Computed values

Compound  System  Method  Shortest bond from adsorbate S to surface O [Å]  Shortest hydrogen bond (O-H···S, from the surface's H to the acceptor) [Å]
atomic S adsorbed on hydroxylated α-Al2O3(0001), with 15.3 bridging OH per nm²  coverage 0.73 per nm²  r²SCAN+rVV10  1.79  2.32